DFT results

Ta2CN (Pmma) was studied in RPBE, where its density of states within about 0.4 eV of the Fermi level equals 0.433 states/eV per atom.
Within DFT-PBEsol, a neutral C vacancy (4-fold site) in TaSiC2 (P63mc) (32-atom cell) is found to have a density of states within about 0.4 eV of the Fermi level of 0.310 states/eV per atom.
A neutral C vacancy (V_C) (site 2 of 3) in Zr4WC5 (R-3m) (simulation box of 30 atoms) was studied in DFT (LDA), where its density of states within about 0.4 eV of the Fermi level equals 0.296 states/eV per atom.
Within RPBE, W3Re (Pm-3n) (remark: doubtful) is found to have a density of states within about 0.4 eV of the Fermi level of 0.723 states/eV per atom.